Formula; Symmetry; System; Method; Remark; Result
yttrium(III) oxide (Y₂O₃); -; arsenic interstitial migration, bixbyite, q=-1; r2SCAN meta-GGA; this method missed its lab check; migration barrier (in all three dimensions) 1.16 eV
C4H2Cl2N4O2; C2/c; Cl vacancy, site 8f at 0.16 0.24 0.36; r2SCAN+rVV10 with HSE06 band edges; further charges may be stable; "zero phonon line (electron capture at charge +1) 2.99 eV; relaxation energy (electron capture at charge +1) 1.46 eV; mean phonon energy (electron capture at charge +1) 116 meV; classical barrier to nonradiative capture (electron capture at charge +1) 0.40 eV; emission peak if radiative (electron capture at charge +1) 1.53 eV; emission width at 300 K (electron capture at charge +1) 0.98 eV"
DyNaSe₂; R-3m, rhombohedral; Mg_Dy center; r2SCAN+rVV10 with HSE06 band edges; further charges may be stable; "unpaired electrons outside 4f shells (charge 0) 1; unpaired electrons outside 4f shells (charge -1) 0.00"
germanium difluoride (GeF₂); Pnma, orthorhombic; (120) surface plane, terminated by F over Ge; r2SCAN+rVV10; -; "filled surface states above valence top 0.21 eV; tensile surface stress averaged over directions 0.0 N/m"
In₂S₂Se; P-3m1, trigonal; V_S center, in the growth regime where the defect forms most readily; r2SCAN+rVV10 with HSE06 band edges; "further charges may be stable; By its imaginary polar vibration the perfect crystal would distort at 0 K, and these numbers are for the undistorted form"; formation energy with Fermi level in mid gap -0.97 eV
MnS₄V; P2/m, monoclinic; -; r2SCAN+rVV10; -; "exfoliation energy 22.2 meV/Å²; exfoliation energy 71 meV/atom; exfoliation energy from a better stacking 22.9 meV/Å²; layer states at Fermi level 0.20 per eV per atom; layer band overlap 0.69 eV"
B0.938Mo0.062P; F-43m; random alloy; r2SCAN meta-GGA; -; "mixing energy 92.4 meV/atom; interaction parameter 3.153 eV per shared site; net spin moment 0.00 μB/atom; density 3.22 g/cm³; volume above Vegard's law 0.3 %"
monoclinic hafnium dioxide; P2₁/c, monoclinic; Sr_Hf-V_O; r2SCAN meta-GGA; "the host may rearrange around Sr_Hf–v_O(+2); a lower state of Sr_Hf–v_O(+2) may be missing"; metastable transition level above valence band (+2/+1) 0.03 eV
double perovskite strontium yttrium tantalate; -; F_O center, Wyckoff position 4e at (0.18, 0.02, 0.27); r2SCAN with HSE06 band edges; further charges may be stable; "zero phonon line (hole capture at charge 0) 4.92 eV; relaxation energy (hole capture at charge 0) 1.05 eV; mean phonon energy (hole capture at charge 0) 78 meV; lower bound on the Huang Rhys factor (hole capture at charge 0) 13.5; classical barrier to nonradiative capture (hole capture at charge 0) 3.55 eV; emission peak if radiative (hole capture at charge 0) 3.87 eV"
ordered Si₀.₅Ge₀.₅; -; sodium interstitial migration, ordered zinc-blende, q=+1; RPA+ on r2SCAN's orbitals; -; migration barrier (in all three dimensions) 1.10 eV
CdCu₂GeS₃Te; Cm, monoclinic; V_Cd center; r2SCAN with HSE06 band edges; -; "transition level above valence band (0/-2) 0.35 eV; transition level below conduction band (0/-2) 0.86 eV"
Hf₃O₁₂Y₄; P-1, triclinic; Zr_Y center, on the 2i (0.11, 0.13, 0.4) site; r2SCAN with HSE06 band edges; further charges may be stable; emission width at 300 K (hole capture at charge 0) 0.67 eV
C₇H₄N₃OTl; P-1, triclinic; -; r2SCAN+rVV10; -; "exfoliation energy 16.1 meV/Å²; exfoliation energy 17 meV/atom; layer ionisation energy 4.54 eV"
rubidium hexachloroplatinate(IV) (Rb₂PtCl₆); Fm-3m, cubic; Ba_Rb center; r2SCAN+rVV10 with HSE06 band edges; further charges may be stable; "zero phonon line (hole capture at charge 0) 2.12 eV; relaxation energy (hole capture at charge 0) 0.91 eV; mean phonon energy (hole capture at charge 0) 25 meV; lower bound on the Huang Rhys factor (hole capture at charge 0) 35.7; classical barrier to nonradiative capture (hole capture at charge 0) 0.40 eV; emission peak if radiative (hole capture at charge 0) 1.21 eV"
YPS4; I41/acd; F on S's site, site 32g at 0.09 0.11 0.0; DD-RSH-CAM; -; "transition level above valence band (+1/-1) 2.22 eV; transition level below conduction band (+1/-1) 1.53 eV"
CuO₈RhS₂; C2/m, monoclinic; (110) surface plane, terminated by O over S and 3 O; r2SCAN meta-GGA; -; tensile surface stress averaged over directions 1.5 N/m
zinc-blende gallium(III) phosphide; -; N_P center, in the growth regime where the defect forms most readily; r2SCAN with HSE06 band edges; further charges may be stable; formation energy with Fermi level in mid gap 1.33 eV
Sc2TeS2; Immm; Zr on Sc's site; r2SCAN+rVV10 with HSE06 band edges; further charges may be stable; "zero phonon line (hole capture at charge 0) 1.23 eV; relaxation energy (hole capture at charge 0) 0.20 eV; mean phonon energy (hole capture at charge 0) 29 meV; lower bound on the Huang Rhys factor (hole capture at charge 0) 6.8; classical barrier to nonradiative capture (hole capture at charge 0) 1.34 eV; emission peak if radiative (hole capture at charge 0) 1.03 eV"
topaz-type Al₂F₂GeO₄; -; F_O center, Wyckoff site 4c, atomic coordinates 0.03, 0.25, 0.28; DD-RSH-CAM; -; "transition level above valence band (+1/0) 6.81 eV; transition level below conduction band (+1/0) 2.31 eV; transition level above valence band (0/-1) 7.22 eV; transition level below conduction band (0/-1) 1.91 eV"
lanthanum oxysulfate (La₂O₂(SO₄)); C2/c, monoclinic; Mg_La center; r2SCAN with HSE06 band edges; -; "unpaired electrons (charge +2) 1; unpaired electrons (charge +1) 0.00; unpaired electrons (charge -1) 0.00"
silver metaphosphate (AgPO₃); P2₁/c, monoclinic; F_O center, Wyckoff position 4e at (0.38, 0.73, 0.06); DD-RSH-CAM; -; "transition level above valence band (+1/-1) 4.87 eV; transition level below conduction band (+1/-1) 1.11 eV"
LaSe₆Y₃; P2₁/m, monoclinic; (001) surface plane, terminated by a half-occupied layer of Y over Se; r2SCAN+rVV10; -; surface energy 1.01 J/m2
ordered Mg₀.₅Zn₀.₅Se; Pmn2₁, orthorhombic; Se_Zn center; r2SCAN+rVV10 with HSE06 band edges; -; "transition level above valence band (+2/+1) 0.34 eV; transition level below conduction band (+2/+1) 2.64 eV; transition level above valence band (+1/0) 0.79 eV; transition level below conduction band (+1/0) 2.19 eV; transition level above valence band (0/-1) 2.04 eV; transition level below conduction band (0/-1) 0.94 eV"
defect chalcopyrite Al₂CdTe₄; -; Te_Al center, Wyckoff 2b, (x, y, z) = (0, 0, 0.5); HSE06 hybrid DFT; further charges may be stable; "transition level above valence band (+1/0) 0.97 eV; transition level below conduction band (+1/0) 1.61 eV; transition level above valence band (0/-1) 1.37 eV; transition level below conduction band (0/-1) 1.20 eV; transition level above valence band (-1/-3) 2.20 eV; transition level below conduction band (-1/-3) 0.37 eV"